Simulation summary

Task: estimate the r2SCAN result for Y₁₅CoO₃₂ (1 1 0) (Cm, no. 8) (remark: may be polar).
Answer: surface energy 1.10 J/m2

Task: estimate the HSE06 result for GeSeS (P21/c).
Answer: computed least direct gap 2.94 eV and computed band gap with spin-orbit coupling 2.58 eV

Task: estimate the r2SCAN result for Pd₄Fe (2 3 1) (I4/m, no. 87).
Answer: work function 4.71 eV

Q: What does r2SCAN give for the (21-31) surface of CdMo6Se8 (R-3) (remark: perhaps lowered by a distortion)?
A: The surface energy is 0.40 J/m2.

Task: estimate the r2SCAN+U result for Ba₃CaTi₄P₈O₃₂ (C2/m, no. 12) (without spin polarization).
Answer: formation energy -3.02 eV/atom

Task: estimate the RPBE result for Co₃YB₂ (101̄1) (P6/mmm, no. 191).
Answer: adsorption energy of H by RPBE -0.77 eV

Q: What does HSE06 give for Te₂SO₇ (Pmn2₁, no. 31)?
A: The computed band gap is 4.98 eV.

Q: What does HSE06 give for MoCu₂O₄ (Fddd, no. 70)?
A: The computed least direct gap is 2.55 eV.